{"compound": "Ca2MnZn2As2O2", "space_group": "I4/mmm", "system": "(001) surface", "method": "DFT (r2SCAN)", "surface energy σ [J m⁻²]": 0.8}
{"compound": "Mn₆FeCo₅ (100)", "space_group": "Immm", "method": "DFT (r2SCAN)", "surface energy σ [J m⁻²]": 2.4}
{"compound": "NaLiMgGe (100)", "space_group": "F4̄3m", "method": "r2SCAN+rVV10", "surface energy σ [J m⁻²]": 0.7}
{"compound": "BaAl₂Te₄ (210)", "space_group": "P4/nbm", "method": "r2SCAN+rVV10", "surface energy σ [J m⁻²]": 0.4}
{"compound": "Nb₃In (211)", "space_group": "Pm3̄n", "method": "DFT (r2SCAN)", "surface energy σ [J m⁻²]": 1.9}
{"compound": "NbOsB (011)", "space_group": "Pbam", "method": "DFT (r2SCAN)", "surface energy σ [J m⁻²]": 3.6}
{"compound": "InNb₃O₉ (102)", "space_group": "P2₁", "method": "DFT (r2SCAN)", "remark": "perhaps lowered by a distortion", "surface energy σ [J m⁻²]": 0.8}
{"compound": "Ba₃Ir(CN)₃ (101̄0)", "space_group": "P6₃/m", "method": "DFT (r2SCAN)", "surface energy σ [J m⁻²]": 0.5}
{"compound": "Zn₄B₆O₁₃ (321)", "space_group": "I4̄3m", "method": "r2SCAN+rVV10", "remark": "may be polar", "surface energy σ [J m⁻²]": 1.7}
{"compound": "ordered HgSe₀.₂₅S₀.₇₅ (100)", "space_group": "P4̄3m", "method": "r2SCAN+rVV10", "surface energy σ [J m⁻²]": 0.3}
{"compound": "KNdCdTe₃ (041)", "space_group": "Cmcm", "method": "DFT (r2SCAN)", "remark": "perhaps lowered by a distortion", "surface energy σ [J m⁻²]": 0.3}
{"compound": "BiNiO(AsO₄)", "space_group": "P1̄", "system": "(001) facet", "method": "r2SCAN+U", "surface energy σ [J m⁻²]": 0.7}
{"compound": "Y3Co2Ge7", "space_group": "Cmmm", "system": "(101) surface, no spin", "method": "DFT (r2SCAN)", "surface energy σ [J m⁻²]": 1.2}
{"compound": "MgBeSn₂P₄ (102)", "space_group": "I4̄", "method": "DFT (r2SCAN)", "surface energy σ [J m⁻²]": 0.9}
{"compound": "TaMn₂B₄ (112)", "space_group": "Immm", "method": "DFT (r2SCAN)", "surface energy σ [J m⁻²]": 2.4}
{"compound": "ThNbSi₃ (112̄0)", "space_group": "P6₃/mmc", "method": "DFT (r2SCAN)", "surface energy σ [J m⁻²]": 1.7}